First-principles data

| formula | symmetry | system | method | remark | result |
|---|---|---|---|---|---|
| VKCl₆ | R3̄, rhombohedral | - | PBEsol | doubtful | electron effective mass 2.75 m_e |
| Bi₄SSe₅ | C2/m, monoclinic | - | PET-MAD-S 1.6 (machine-learned potential) | - | B_0 27 GPa |
| La2HfZrO7 | Cm | at 15 GPa | r²SCAN | - | lowest zone-centre optic mode frequency (negative when imaginary) 106.2 cm⁻¹; ⟨ε_∞⟩ 4.863; long-wavelength index of refraction (isotropic average) 2.205 |
| InMnAgTe₃ | P1, triclinic | (100)-plane biaxial strain: -1.5% | r2SCAN+rVV10 | - | largest local magnetic moment (spin contribution) 4.444 μB |